Calculated properties

compound & space group & case & theory & longest center-to-vertex distance in the Mn coordination polyhedron [Å] & relative change in the (010) interplanar spacing [%] \\
\hline
ZrTaMn & Imma & -1% biaxial strain in the (010) plane & PBE & 3.235 & 0.945 \\